First-principles data

Formula, Case, Method, Remark, Principal ²⁷Al hyperfine value (smallest in size) [MHz], Principal ²⁷Al hyperfine value (middle in size) [MHz], Principal ²⁷Al hyperfine value (largest in size) [MHz]
wurtzite aluminum nitride, "Ta_Al, charge +1, spin 1/2, about Cs symmetry, nucleus: Al with 4 N at 1.88 to 1.91 Å, 3.26 Å from the atom with the most spin", HSE06, the isotropic part lacks core polarization, 24.1, 24.7, 31.2
corundum (alumina), "Ga_Al–Cu_i, charge 0, spin 1/2, about C3 symmetry, nucleus: Al with 6 O at 1.87 to 1.95 Å and 1 Cu at 2.28 Å, 4.37 Å from the atom with the most spin", HSE06, this charge is never the stable one; the isotropic part lacks core polarization, 4.13, 4.13, 6.38